Calculated properties

According to PBEsol on HSE06 geometries, a nearest-neighbor V$_{\mathrm{Ge}}$–C$_{\mathrm{Ge}}$ pair in germanium (Ge) (at the measured lattice, charge -2, spin 1, about Cs symmetry, nucleus: Ge with 1 C at 1.99 Å and 3 Ge at 2.48 to 2.51 Å, 1.99 Å from the atom with the most spin, mean of 3 alike) (remark: the isotropic part lacks core polarization) has a ⁷³Ge isotropic HF parameter a of 2.87 MHz and a ⁷³Ge dipolar hyperfine constant T (A∥ = a$_{iso}$ + 2T) of -0.04 MHz.